Calculated properties

Calculations on NaYCdO3 in C2/m (start: HSE06) with G₀W₀@HSE06 yield a minimum direct energy gap E_g from HSE06-based G₀W₀ of 4.61 eV and a G0W0 offset of the lowest direct gap above the band gap (HSE06 starting point) of 0.07 eV.
With G₀W₀@HSE06, we obtain for SrZn2As2 in P-3m1 (start: HSE06) a minimum direct energy gap E_g from HSE06-based G₀W₀ of 1.56 eV and a G0W0 offset of the lowest direct gap above the band gap (HSE06 starting point) of 0.00 eV.
With G₀W₀@HSE06, we obtain for Cs3ZnP2H in Cm (start: HSE06) a minimum direct energy gap E_g from HSE06-based G₀W₀ of 2.98 eV and a G0W0 offset of the lowest direct gap above the band gap (HSE06 starting point) of 0.30 eV.
Calculations on Rb8(O2)Br6 in I4/mmm (start: HSE06) with G₀W₀@HSE06 yield a minimum direct energy gap E_g from HSE06-based G₀W₀ of 4.73 eV and a G0W0 offset of the lowest direct gap above the band gap (HSE06 starting point) of 0.03 eV.
With G₀W₀@HSE06, we obtain for Cs2MgGe4 in F-43m (start: HSE06) a minimum direct energy gap E_g from HSE06-based G₀W₀ of 2.00 eV and a G0W0 offset of the lowest direct gap above the band gap (HSE06 starting point) of 0.04 eV.
Experimentally, BaS (Fm-3m) has a smallest direct gap of 3.94 eV (NaCl type, single crystal, 2 K, direct gap at X point). With G₀W₀@HSE06, we obtain for rock-salt BaS (start: HSE06) a minimum direct energy gap E_g from HSE06-based G₀W₀ of 4.23 eV and a G0W0 offset of the lowest direct gap above the band gap (HSE06 starting point) of 0.14 eV.
Calculations on KZnP in P63/mmc with G₀W₀@HSE06 yield a minimum direct energy gap E_g from HSE06-based G₀W₀ of 2.05 eV and a G0W0 offset of the lowest direct gap above the band gap (HSE06 starting point) of 0.00 eV.
Calculations on tetragonal BaC2 with G₀W₀@HSE06 yield a minimum direct energy gap E_g from HSE06-based G₀W₀ of 4.99 eV and a G0W0 offset of the lowest direct gap above the band gap (HSE06 starting point) of 0.73 eV.
With G₀W₀@HSE06, we obtain for LiLaMgSb2 in P3m1 (start: HSE06) a minimum direct energy gap E_g from HSE06-based G₀W₀ of 1.84 eV and a G0W0 offset of the lowest direct gap above the band gap (HSE06 starting point) of 0.72 eV.
With G₀W₀@HSE06, we obtain for Rb2O2 in Immm (start: HSE06) a minimum direct energy gap E_g from HSE06-based G₀W₀ of 5.10 eV and a G0W0 offset of the lowest direct gap above the band gap (HSE06 starting point) of 0.07 eV.
Calculations on Rb5Br7 in P2/m (start: HSE06) with G₀W₀@HSE06 yield a minimum direct energy gap E_g from HSE06-based G₀W₀ of 5.31 eV and a G0W0 offset of the lowest direct gap above the band gap (HSE06 starting point) of 0.03 eV.
Calculations on CsH3 in R3m (start: HSE06) with G₀W₀@HSE06 yield a minimum direct energy gap E_g from HSE06-based G₀W₀ of 5.87 eV and a G0W0 offset of the lowest direct gap above the band gap (HSE06 starting point) of 0.01 eV.
Calculations on Ba3Pt3F16 in P-1 with G₀W₀@HSE06 yield a minimum direct energy gap E_g from HSE06-based G₀W₀ of 5.71 eV and a G0W0 offset of the lowest direct gap above the band gap (HSE06 starting point) of 0.00 eV.
Calculations on Rb3SbS2F4 in P3m1 (start: HSE06) with G₀W₀@HSE06 yield a minimum direct energy gap E_g from HSE06-based G₀W₀ of 4.87 eV and a G0W0 offset of the lowest direct gap above the band gap (HSE06 starting point) of 0.14 eV.
Calculations on Li4TiO4 in Cmcm with G₀W₀@HSE06 yield a minimum direct energy gap E_g from HSE06-based G₀W₀ of 8.18 eV and a G0W0 offset of the lowest direct gap above the band gap (HSE06 starting point) of 0.02 eV.
With G₀W₀@HSE06, we obtain for Rb2KNaS4 in C2 a minimum direct energy gap E_g from HSE06-based G₀W₀ of 4.61 eV and a G0W0 offset of the lowest direct gap above the band gap (HSE06 starting point) of 0.05 eV.